formula & system & functional & remark & NQCC C_Q for ¹⁷O [MHz] \\
\hline
a-InGaZnO$_4$ obtained at a quenching rate of 270 K ps⁻¹ & O atom (bonded to 1 In and 2 Ga; 2.92 Å from the defect) at an O vacancy holding two H (charge 0; as two H on metals; the missing O was bonded to 2 In and 2 Zn; nearest metals Zn at 1.8 Å, Zn at 2.0 Å, In at 2.2 Å, Ga at 3.4 Å and Ga at 3.5 Å) & HSE06 on r²SCAN geometries & such values missed their lab check; a learned potential made the glass; includes a lasting rearrangement of the glass & 4.86 \\